DFT results

We ran DFT (r2SCAN) on TaNiCu₂ (Pmmn) and found that its calculated band gap Eg is 0.00 eV. We ran HSE12s on SiGeS4 (I-4) (-3% biaxial strain in the (100) plane, other dimensions held) and found that its calculated band gap Eg is 3.69 eV.